Calculated properties

PET-MAD-S 1.6 (machine-learned potential) gives neutral interstitial silicon in ordered Si0.75Ge0.25 (Imm2) (Si-rich limit, 32-atom supercell) a formation energy E_f of 3.68 eV.